With HSE06 (relaxed in HSE06), we obtain for an interstitial O2 molecule in a-GaZnO with Ga:Zn = 5:1 (sites beside voids, averaged) (remark: a learned potential made the glass; not checked against measurements, and a related check on crystals missed) a correlation energy U of 0.23 eV.